Simulation summary

| formula | symmetry | system | method | nuclear quadrupole coupling constant (NQCC) of gallium-69 [MHz] | Voronoi spin population of the atom [electrons] |
|---|---|---|---|---|---|
| wurtzite GaN | P6_3mc | complex formed by a manganese atom occupying a gallium lattice site and a beryllium interstitial defect (Mn_Ga–Be_i), charge +1, spin 5/2, about Cs symmetry, nucleus: Ga with 4 N at 1.90 to 1.96 Å, 3.0 Å from the atom with the most spin, mean of 2 alike | PBEsol on HSE06 geometries | 8.70 | 0.018 |